Calculated properties

Calculations on greenockite (CdS) with r²SCAN+rVV10 yield an electronic permittivity of 5.42. As measured, CdS (P63mc) has an electronic permittivity of 5.3.
Calculations on B3Ca4O10Pr in No. 8 with HSEsol yield an electronic permittivity of 2.95.